{"formula": "SrGe2P2", "sg": "No. 166", "case": "+1.5% [0001] uniaxial strain, lateral dimensions fixed", "xc": "mBEEF", "remark": "doubtful: the gap is so narrow that the bands may be crossed or inverted", "theoretical Eg (direct) [eV]": 0.195}
{"formula": "2H-AlP", "case": "-0.75% (0001) biaxial strain", "xc": "HSE06 hybrid DFT", "theoretical Eg (direct) [eV]": 3.383, "observed": "unstrained AlP (zincblende, F-43m): smallest direct gap = 3.63 eV (at zone centre, extrapolated to 0 K)"}
{"formula": "ZnBAsO5", "sg": "No. 152", "xc": "HSE12s", "theoretical Eg (direct) [eV]": 4.258}
{"formula": "CI3F3Ge", "sg": "No. 12", "xc": "DFT-LDA", "theoretical Eg (direct) [eV]": 1.647}
{"formula": "Pb2Sn2HgS5", "sg": "No. 8", "case": "+1.5% biaxial strain in (001), no Poisson relaxation", "xc": "HSEsol", "theoretical Eg (direct) [eV]": 1.062}
{"formula": "C5FeO5", "sg": "C2/c", "case": "-2% biaxial strain in the (001) plane", "xc": "HISS", "theoretical Eg (direct) [eV]": 5.482}
{"formula": "RbLiWO4", "sg": "P63", "xc": "evGW@r²SCAN", "theoretical Eg (direct) [eV]": 7.731}
{"formula": "BeCd2Te3", "sg": "No. 36", "xc": "DFT (PBEsol)", "theoretical Eg (direct) [eV]": 1.411}